DFT results

Within r2SCAN+rVV10, BaErCuSe3 [Cmcm] is found to have a first-neighbor distance r(Cu–Se) of 2.44 angstrom, a first-neighbor distance r(Er–Se) of 2.79 angstrom and a first-neighbor distance r(Ba–Se) of 3.23 angstrom.